1. Sc5Hf5Ge6 [Amm2]: r2SCAN, for the best-conducting or the mean polarisation (remark: above a zero of ε1 at 0.31 eV that is too damped to count) first plasmon energy E_p (best-conducting or mean polarisation) 16.87 eV